| crystal | symmetry | functional | nearest neighbours (Te–O) [Å] | nearest neighbours (Co–O) [Å] | nearest neighbours (Co–Br) [Å] |
|---|---|---|---|---|---|
| monoclinic Co5(TeO3)4Br2 | No. 15 | r2SCAN+U+rVV10 | 1.84 | 2.01 | 2.63 |